{"compound": "amorphous cobalt-zirconium (83 at.% Co and 17 at.% Zr)", "method": "r²SCAN", "remark": "a learned potential made the glass; this method failed its lab check", "vibrational thermal conductivity at 300 K [W/(m K)]": 0.82}
{"compound": "amorphous iron-tantalum-boron-phosphorus (60 at.% Fe, 6 at.% Ta, 10 at.% B and 24 at.% P)", "method": "r²SCAN", "remark": "a learned potential made the glass; this method failed its lab check", "vibrational thermal conductivity at 300 K [W/(m K)]": 0.67}
{"compound": "amorphous cobalt-iron-boron (42 at.% Co, 38 at.% Fe and 20 at.% B)", "method": "r²SCAN", "remark": "a learned potential made the glass; this method failed its lab check", "vibrational thermal conductivity at 300 K [W/(m K)]": 0.93}
{"compound": "amorphous iron-cobalt-silicon-boron (56 at.% Fe, 20 at.% Co, 8 at.% Si and 16 at.% B)", "method": "r²SCAN", "remark": "a learned potential made the glass; this method failed its lab check", "vibrational thermal conductivity at 300 K [W/(m K)]": 0.87}
{"compound": "amorphous cobalt-tungsten-boron (61 at.% Co, 5 at.% W and 34 at.% B)", "method": "r²SCAN", "remark": "a learned potential made the glass; this method failed its lab check", "vibrational thermal conductivity at 300 K [W/(m K)]": 0.79}
{"compound": "amorphous Fe4P", "method": "r²SCAN", "remark": "a learned potential made the glass; this method failed its lab check", "vibrational thermal conductivity at 300 K [W/(m K)]": 0.87}
{"compound": "amorphous iron-cobalt-yttrium-boron (39 at.% Fe, 21 at.% Co, 15 at.% Y and 25 at.% B)", "method": "r²SCAN", "remark": "a learned potential made the glass; this method failed its lab check", "vibrational thermal conductivity at 300 K [W/(m K)]": 0.69}
{"compound": "amorphous Co71B29", "method": "r²SCAN", "remark": "a learned potential made the glass; this method failed its lab check", "vibrational thermal conductivity at 300 K [W/(m K)]": 0.90}
{"compound": "amorphous iron-hafnium-boron-phosphorus (55 at.% Fe, 17 at.% Hf, 8 at.% B and 20 at.% P)", "method": "r²SCAN", "remark": "a learned potential made the glass; this method failed its lab check", "vibrational thermal conductivity at 300 K [W/(m K)]": 0.51}
{"compound": "amorphous cobalt-zirconium-aluminum-silicon (74 at.% Co, 11 at.% Zr, 10 at.% Al and 5 at.% Si)", "method": "r²SCAN", "remark": "a learned potential made the glass; this method failed its lab check", "vibrational thermal conductivity at 300 K [W/(m K)]": 0.84}
{"compound": "amorphous iron-tungsten-boron (58 at.% Fe, 7 at.% W and 35 at.% B)", "method": "r²SCAN", "remark": "a learned potential made the glass; this method failed its lab check", "vibrational thermal conductivity at 300 K [W/(m K)]": 0.71}
{"compound": "amorphous Co68Si20B12", "method": "r²SCAN", "remark": "a learned potential made the glass; some cells are partly ordered; this method failed its lab check", "vibrational thermal conductivity at 300 K [W/(m K)]": 0.89}
{"compound": "amorphous iron-zirconium-silicon (64 at.% Fe, 17 at.% Zr and 19 at.% Si)", "method": "r²SCAN", "remark": "a learned potential made the glass; this method failed its lab check", "vibrational thermal conductivity at 300 K [W/(m K)]": 0.70}
{"compound": "amorphous iron-zirconium-nickel-boron (69 at.% Fe, 13 at.% Zr, 11 at.% Ni and 7 at.% B)", "method": "r²SCAN", "remark": "a learned potential made the glass; this method failed its lab check", "vibrational thermal conductivity at 300 K [W/(m K)]": 0.81}
{"compound": "amorphous iron-zirconium-silicon-boron (62 at.% Fe, 10 at.% Zr, 20 at.% Si and 8 at.% B)", "method": "r²SCAN", "remark": "a learned potential made the glass; this method failed its lab check", "vibrational thermal conductivity at 300 K [W/(m K)]": 0.74}
{"compound": "amorphous iron-cobalt-boron (83 at.% Fe, 5 at.% Co and 12 at.% B)", "method": "r²SCAN", "remark": "a learned potential made the glass; this method failed its lab check", "vibrational thermal conductivity at 300 K [W/(m K)]": 0.96}